Computed values

| compound | theory | remark | φ<sub>Bn</sub> [eV] | φ<sub>Bp</sub> [eV] |
|---|---|---|---|---|
| RhTe<sub>2</sub>/single-layer WS<sub>2</sub> | r²SCAN+rVV10 with HSE06 band edges | this method failed a lab check: a barrier's change between two contacts, against spectra | 1.07 | 0.997 |